Calculations on a Ga atom (bonded to 4 O; to 5 O without the defect; 3.78 Å from the defect) at an O vacancy holding one H (charge -1; as H on metal; the missing O was bonded to 1 Ga and 2 Zn; nearest metals Ga at 1.8 Å, Zn at 2.1 Å, In at 2.5 Å, Zn at 3.0 Å and Zn at 3.4 Å) in amorphous InGaZnO4 with DFT (r2SCAN) (remark: not checked against measurements; a learned potential made the glass; metals trap two of the electrons, and in HSE06 such forms are almost never as stable as charge +1; includes a lasting rearrangement of the glass; without the cell's charged background, about 0.2 eV higher per unit of positive charge; with the core hole its sign may differ) yield an initial-state contribution to the Ga 1s binding energy shift from the average over Ga atoms in the defect-free film of 0.23 eV and a Ga 1s binding energy shift in the initial-state approximation, relative to the same atom without the defect of 0.11 eV.
With DFT (r2SCAN), we obtain for an In atom (bonded to 5 O; 3.91 Å from the defect) at an O vacancy holding one H (charge -1; as H on metal; the missing O was bonded to 1 In and 2 Ga; nearest metals In at 1.6 Å, Ga at 1.7 Å, Ga at 2.0 Å, Zn at 3.4 Å and In at 3.8 Å) in amorphous In-Ga-Zn oxide (In:Ga:Zn = 1:2:1) (remark: not checked against measurements; a learned potential made the glass; metals trap two of the electrons, and in HSE06 such forms are almost never as stable as charge +1; without the cell's charged background, about 0.2 eV higher per unit of positive charge; with the core hole its sign may differ) an initial-state contribution to the In 1s binding energy shift from the average over In atoms in the defect-free film of -0.08 eV and an In 1s binding energy shift in the initial-state approximation, relative to the same atom without the defect of -0.11 eV.
Calculations on the gas-phase silylation SnCl2 + SiH4 → Sn(SiH3)Cl + HCl with transition-state theory with Eckart tunneling on ωB97M-V//ωB97X-D3(BJ) (remark: not checked against measurements) yield a log10 rate constant (cm3 molecule-1 s-1, 100 °C, high-P limit) of -33.1, a log10 rate constant (cm3 molecule-1 s-1, 200 °C, high-P limit) of -28.7, a log10 rate constant (cm3 molecule-1 s-1, 300 °C, high-P limit) of -25.8 and a log10 rate constant (cm3 molecule-1 s-1, 400 °C, high-P limit) of -23.8.
Calculations on the H_i-P_N complex in gallium mononitride (GaN) (charge +1, Cs symmetry, further mode above the host's phonon bands: the only one, largest on an N with 4 Ga as neighbours) with DFT (r2SCAN) (remark: the structure may be metastable in r2SCAN) yield a harmonic vibrational frequency of 779 cm-1.
Calculations on wurtzite GaN with Mg on 4.17% of the cation sites and Ta on 2.08% of the cation sites (stress-free, one quasi-random Ga45Mg2TaN48 cell, single domain) with r2SCAN+rVV10 (remark: not checked against measurements) yield an elastic stiffness C11 of 349 GPa, an elastic stiffness C12 of 135 GPa, an elastic stiffness C13 of 100 GPa, an elastic stiffness C33 of 377 GPa and an elastic stiffness C44 of 92 GPa.
With DFT (r2SCAN), we obtain for the P_Si defect in beta-trisilicon tetranitride in P63/m (μ_tot(q = 0) = 1 μB, μ_tot(q = -1) = 0 μB, q = 0 in a metastable atomic configuration) (remark: one charge is never the lowest (negative U); it has rearranged away from the named sites; such values missed their lab check) a Franck–Condon shift d_FC in charge state 0, from the geometry of charge state -1 of 2.01 eV and a Franck–Condon shift d_FC in charge state -1, from the geometry of charge state 0 of 2.54 eV.
Calculations on the gas-phase dissociative ionization e⁻ + GeMe3(OSiH3) → GeMe2(OSiH3)⁺ + CH3 + 2 e⁻ with ωB97M-V//ωB97X-D3(BJ) (remark: not checked against measurements) yield an E_th (thermochemical, 0 K) of 9.89 eV.
Calculations on the reaction [C5H14NSi]* + Hf(NMe2)4 → NMe2* + [C5H14NSi]Hf(NMe2)3* (Hf(NMe2)4 = tetrakis(dimethylamido)hafnium) at a full inhibitor layer of (dimethylamino)trimethylsilane (bound by SiMe3(NMe2) → SiC5H14N* + ½ H2; 2.0 per nm²) on Co(0001) (clean surface) (A = 1.47 nm², P = 10 Pa) with transition-state theory on optB88-vdW//r2SCAN+rVV10 (remark: not checked against measurements; a structure isn't fully relaxed; from a constrained structure, not a true saddle; with estimated vibrations) yield a log10 k_fwd (k_fwd in s⁻¹, adsorbed reactant) at 250 °C of -12.5.
With LC-ωPBE-D3(BJ)/SMD//B3LYP-D4, we obtain for the aqueous cleavage of the Hf-O bond of Hf(OH)3-OTi(OH)3 (a cluster model of doped or mixed HfO2) by OH⁻ (3 additional explicit water molecules, 1 M etchant, hydrolysis) (remark: this method missed its lab check; includes the metal's uptake of water; the metal may hold too few waters; forms with a further bridge, which can be much lower, were left out) a ΔG of the reactant complex vs. separated reactants (25 °C) of -88.8 kJ mol⁻¹, a G(TS) − ΣG(isolated reactants) for Hf–O bond cleavage at 25 °C of -19.7 kJ mol⁻¹ and a Gibbs free energy of the product complex relative to the separated reactants at 25 °C of -56.0 kJ mol⁻¹.
Calculations on interstitial H (charge 0; as H on metal; nearest metals Zn at 1.7 Å, Zn at 1.7 Å, Zn at 2.5 Å, Zn at 2.9 Å and Zn at 3.0 Å) in amorphous In-Zn oxide (In:Zn = 1:5) with LAK on r2SCAN geometries (remark: not checked against measurements; a learned potential made the glass; the structure isn't a minimum in HSE06; this form is never the stable one in HSE06) yield a standard deviation σ of the entire In, Ga and H hyperfine pattern in ESR of 10.0 mT, a standard deviation of the full EPR spectrum due to In, Ga and H hyperfine splittings excluding the largest-contributing nucleus of 2.7 mT and an unpaired-spin participation ratio relative to the cell size (about 150 atoms) of 0.068.
With r2SCAN-D4/SMD//B3LYP-D4, we obtain for the Si–H bond-breaking reaction of Si(OH)F2-H with water in the aqueous phase (microsolvated by 3 additional waters, in pure water, associative channel) (remark: this method missed its lab check) a ΔG‡ at 25 °C (maximum rise in G from the reactants or any prior minimum) of 52.9 kJ mol⁻¹ and a log10 of the Eyring rate constant per bond (s⁻¹) in pure water at 25 °C of 3.5.
Calculations on the gas-phase reaction SiH2(NEt2)2 + HF → SiH2F(NEt2) + HNEt2 with ωB97M(2)//PBE0-D3(BJ) (remark: not checked against measurements) yield a heat of reaction at 298 K (ΔH, negative if exothermic) of -88.2 kJ mol⁻¹.